compound & space group & system & method & remark & result \\
\hline
LaNi$_3$Rh$_2$(110) slab & Cmmm & - & the study of a molecule's splitting in DFT (r2SCAN, on a path from the gas that only a learned potential relaxed) & on the LaRh side of (110) & barrier to splitting gaseous H2S in r2SCAN 0.00 eV \\
MnNi$_4$Zn$_3$(01$\bar{1}$8) slab & R$\bar{3}$m & - & r²SCAN & on (01−18), with the saddle 0.49 eV below the gas & barrier to splitting gaseous H2S in r2SCAN 0.00 eV \\
Fe4Ni5Zn & Pmmm & (110) surface & the study of a molecule's splitting in DFT (r2SCAN, on a path from the gas that only a learned potential relaxed) & on (110) & barrier to splitting gaseous H2S in r2SCAN 0.00 eV \\
PdTe2 & P-3m1 & (0001) surface & r²SCAN & on (0001), next to Te & barrier to splitting gaseous H2S in r2SCAN 0.90 eV; barrier to splitting adsorbed H2S in r2SCAN 0.98 eV; transition-state energy for splitting H2S in r2SCAN 0.904 eV; energy of H2S's fragments side by side in r2SCAN 0.76 eV \\